Computed values

Calculations on tetragonal Ti$_2$CrN$_3$ (space group I4/mmm) with r2SCAN yield a net moment of 0.0 μB per atom.
With r2SCAN, we obtain for orthorhombic Cd$_5$Pd$_2$ (space group Ibam) a net moment of 0.0 μB per atom.